Computed values

DFT-PBE gives Ti4C3N (R-3m) (-1% (0001) biaxial strain) a strain perpendicular to the (0001) plane of 0.504 %. DFT-r2SCAN predicts that Ga3P2Sb (P3m1) (-2% (0001) biaxial strain) has a strain perpendicular to the (0001) plane of 0.877 %. DFT-PBE predicts that anti-CdI2-type dititanium oxide (-4.5% (0001) biaxial strain) has a strain perpendicular to the (0001) plane of 3.151 %. DFT-PBE gives Ag9InSnBi (P3m1) (+1% biaxial strain in the (0001) plane) a strain perpendicular to the (0001) plane of -1.150 %. rev-vdW-DF2 gives ScGe2SbTe5 (P3m1) (+1% (0001) biaxial strain) a strain perpendicular to the (0001) plane of -0.786 %. DFT-PBE gives Ta6C2N (P312) (+1.5% (0001) biaxial strain) a strain perpendicular to the (0001) plane of -1.139 %. PBE+D3(BJ) predicts that WSSe (P-6m2) (+4.5% biaxial strain in the (0001) plane) has a strain perpendicular to the (0001) plane of -1.509 %. r2SCAN+D3(BJ) predicts that In2Ga6Se5S3 (P3m1) (-2.25% (0001) biaxial strain) has a strain perpendicular to the (0001) plane of 1.197 %. rev-vdW-DF2 predicts that Ge2Y2Te5 (P-3m1) (-1.5% biaxial strain in the (0001) plane) has a strain perpendicular to the (0001) plane of 1.113 %. PBE+D3(BJ) predicts that ZrSnS3Te (P3m1) (-1.5% (0001) biaxial strain) has a strain perpendicular to the (0001) plane of 1.145 %. PBE+D3(BJ) predicts that ordered W0.5Mo0.5S2 (P-6m2) (+1% (0001) biaxial strain) has a strain perpendicular to the (0001) plane of -0.321 %. DFT (LDA) predicts that MnTe (P63/mmc) (-1.2% biaxial strain in the (0001) plane) has a strain perpendicular to the (0001) plane of 0.842 %.